Calculated properties

gas-phase ligand exchange Cu(dmap)2 + BH3 → CuH(dmap) + BH2OCH(CH2N(CH3)2)(CH3), dmap: 1-dimethylamino-2-propoxide; transition-state theory with Eckart tunneling on PW6B95-D3(BJ)//ωB97X-D3(BJ) (remark: not checked against measurements; in ωB97M-V at 300 °C it's limited by collisions, so only an upper bound; overstated, as the saddle lies below the reactants); log10 of the rate constant in cm³ molecule⁻¹ s⁻¹ (100 °C, high-pressure limit): -9.2; log10 of the rate constant in cm³ molecule⁻¹ s⁻¹ (200 °C, high-pressure limit): -9.2; log10 of the rate constant in cm³ molecule⁻¹ s⁻¹ (300 °C, high-pressure limit): -9.1; log10 of the rate constant in cm³ molecule⁻¹ s⁻¹ (400 °C, high-pressure limit): -9.2